Simulation summary

When the production of SiH3⁻ plus Rh(CO) by dissociative attachment of a free electron to vapor-phase Rh(SiH3)(CO) is calculated with PBE0-D3(BJ)//ωB97X-D3(BJ) (remark: not checked against measurements), the thermochemical threshold energy at 0 K is 1.50 eV.